Compound, Symmetry, Case, Functional, Remark, E_surf [J/m²]
tetragonal Sc5SiTe4(100) surface, "I4/m, No. 87", 9.1 Å thick film, r2SCAN+D3(BJ)-ATM, doubtful: it includes the strain energy of another functional's geometry, 1.0
monoclinic Al6GaAg2(100) surface, "C2/m, No. 12", 12.7 Å thick film, r²SCAN, -, 1.0
orthorhombic SnCa2Ba(001) surface, "Cmcm, No. 63", 4.5 Å thick film, HSE06, doubtful: it includes the strain energy of another functional's geometry, 0.6
tetragonal Ni5Cr(101) surface, "P4/mmm, No. 123", 9.5 Å thick film, HSE06, doubtful: it includes the strain energy of another functional's geometry, 1.5
orthorhombic ZnAuNi2(100) surface, "Pmmn, No. 59", 10.6 Å thick film, r²SCAN, -, 1.5
tetragonal Au2Zr3Hf(110) surface, "P4mm, No. 99", 4.6 Å thick film, LDA, doubtful: it includes the strain energy of another functional's geometry, 2.1
HfZrGa2, I41md, "(110) surface, 6.8 Å film", LDA, doubtful: it includes the strain energy of another functional's geometry, 1.9
Mn3Sb2, R-3m, "(10-11) surface, 9.0 Å film", SevenNet-l3i5 (machine-learned potential), -, 0.8
Mo3IrPt2, P2/m, "(100) surface, 9.7 Å film", MACE-MPA-0 (machine-learned potential), -, 2.4
tetragonal SnFe2U2(100) surface, "P4/mbm, No. 127", 7.2 Å thick film, PBEsol, -, 1.8
tetragonal NiIr4W5(110) surface, "P4/mmm, No. 123", 7.7 Å thick film, LDA, doubtful: it includes the strain energy of another functional's geometry, 3.8
La2CoAg, P21/m, "(010) surface, 11.1 Å film", MACE-MPA-0 (machine-learned potential), -, 0.7
TiNbNi, Ima2, "(010) surface, 6.1 Å film", PBEsol, -, 2.5
monoclinic InCaO2Cl(100) surface, "C2/m, No. 12", 21.6 Å thick film, HSE06, -, 0.8
tetragonal Sc5GeTe4(100) surface, "I4/m, No. 87", 9.1 Å thick film, HSE06, doubtful: it includes the strain energy of another functional's geometry, 0.8
orthorhombic RuNbP(001) surface, "Pnma, No. 62", 14.3 Å thick film, HSEsol, doubtful: it includes the strain energy of another functional's geometry, 3.2
tetragonal Cd5S2Se3(100) surface, "I-4m2, No. 119", 8.5 Å thick film, r²SCAN, -, 0.4
trigonal Cd2RaP2(11-20) surface, "P-3m1, No. 164", 6.6 Å thick film, HSE06, -, 0.6
Rh4Ni3Ge, I4/mmm, "(100) surface, 9.5 Å film", PET-OMat-S (machine-learned potential), -, 1.9
MoAs2, Cmc21, "(100) surface, 9.7 Å film", PET-OMat-S (machine-learned potential), -, 1.6
orthorhombic In5TaTi6(010) surface, "Cmmm, No. 65", 19.7 Å thick film, vdW-DF2, doubtful: it includes the strain energy of another functional's geometry, 0.9
orthorhombic Nb2Ta3C5(010) surface, "Immm, No. 71", 8.9 Å thick film, r2SCAN+rVV10, -, 1.9
W4Mo4Cr, Fmmm, "(100) surface, 8.8 Å film", HSE12s, doubtful: it includes the strain energy of another functional's geometry, 3.6
monoclinic InZnCsP2(010) surface, "C2/m, No. 12", 6.2 Å thick film, r²SCAN, -, 0.5